Simulation summary

Task: estimate the hybrid DFT (HSE06) result for defect complex V_O + 2 F near the heterointerface of an amorphous La2O3 film on amorphous HfO2 (in the amorphous HfO2, 0.5 Å away from interface 1) (remark: one site in one model; includes a wider rearrangement of the stack; not checked against measurements).
Answer: E_bind (>0 if bound) with respect to 2 separate F_i at 5.8 Å inside a-HfO2, EF at the a-La2O3 conduction-band minimum 0.64 eV